Computed values

## amorphous InGaZnO₄ quenched at 3 K/ps, O atom (neighbours Ga at 1.88 Å (which has 4 O), Ga at 1.88 Å (5 O), In at 2.07 Å (5 O); 3.93 Å from the defect) at an O vacancy (charge 0; the missing O was bonded to 2 In, 1 Ga and 1 Zn; nearest metals Zn at 1.5 Å, In at 1.9 Å, Ga at 2.1 Å, In at 3.0 Å and Ga at 3.6 Å)
r²SCAN results
remark: not checked against measurements; a learned potential made the glass; includes a lasting rearrangement of the glass; with the core hole its sign may differ
initial-state O 1s core-level shift (CLS) from the mean O binding energy in the defect-free film: 0.08 eV
ΔEB(O 1s, initial state) with respect to the same site in the defect-free cell: 0.31 eV